DFT results

Si(111) surface with each topmost Si atom bonded to one H atom, etch step (*Si)SiI3 + HCl(g) → *SiH + SiI3Cl(g) (HCl breaking the last Si-Si back bond), lateral cell size: 1.15 nm²
functional: r2SCAN+rVV10
remark: not checked against measurements
initial-state adsorption energy Ead (negative for binding): -0.23 eV
net energy change from isolated reactants to isolated products: -0.46 eV
E(adsorbed products) − E(separated reactants): -0.81 eV
desorption energy of the gas-phase product: 0.35 eV

Si(001)-2x1:Cl containing one Ge atom in the subsurface position right below the reaction site, reaction SiCl2(g) + Cl* → SiCl3* (insertion in a surface bond) at a surface Si atom, 2.36 nm² simulation cell
functional: rev-vdW-DF2//r2SCAN+rVV10
remark: not checked against measurements
pre-reaction adsorption energy, negative when bound: -0.25 eV
E_rxn (product vs. separated reactants): -1.32 eV

a-SiO2, surface OH number density = 4.1 per nm², etch step (*O)3Si(OH) + HF(g) → (*O)3SiF + H2O(g) (HF replacing OH, with a neighbouring group of the surface as the proton's relay), Si site with initial Si–O bond lengths of 1.60, 1.63, 1.64 and 1.64 Å, cell area 1.45 nm²
functional: RPBE//r2SCAN+rVV10
remark: not checked against measurements; one patch of a glass that a learned potential made; one site of one small amorphous model; the surface is metastable, as it has a lower form
binding energy of the reactant on the surface before reaction (negative if bound): -0.17 eV
energy of reaction between the separated reactants and the separated products: -0.41 eV
reaction energy to the adsorbed products, referenced to the separated reactants, excluding desorption: 0.12 eV
E_des of the gaseous product: -0.52 eV

β-Si3N4(0001) with 6.0 NH2 and 6.0 NH per nm², reaction N-BCl2* + N2H4 → N-BCl(NHNH2)* + HCl (co-reactant's ligand exchange; following N-H* + BCl3 → N-BCl2* + HCl; the grafted B is bonded to one NH of the surface), 1.50 nm² cell
functional: HSE06-D3(BJ)//r2SCAN+rVV10
remark: not checked against measurements
pre-reaction adsorption energy, negative when bound: -1.11 eV
E(separated products) − E(separated reactants): -0.27 eV
reaction energy to the adsorbed product state, referenced to the separated reactants, before desorption: -0.64 eV
product desorption energy: 0.37 eV